First-principles data

When a surface Zn atom (bonded to 3 O, and to F of the adsorbate; level with the adsorbate-free surface's top heavy atom) beside reacted ClF3 (split into ClF2 (on O and Zn) and F (on Zn)) on pristine (10-10)-oriented slab of wurtzite-phase ZnO (coverage 0.75 × 10¹⁴ cm⁻²) is calculated with r2SCAN on r2SCAN+rVV10 geometries (remark: other products may be lower), the ground-state partial charge on Zn from Bader analysis is 1.32 e and the q_Bader(Zn) with the core hole (hole charge included) is 1.91 e.